Computed values

ScHfCoZn (P4mm) | r²SCAN | calculated bandgap 0.0 eV
LiWP2O7 (P2_1) | HSE | calculated bandgap 3.4 eV
Os2As3P (Pm) | HSE | calculated bandgap 1.2 eV
Cs2La10Co2I17 (C2/m) | HSE | calculated bandgap 0.4 eV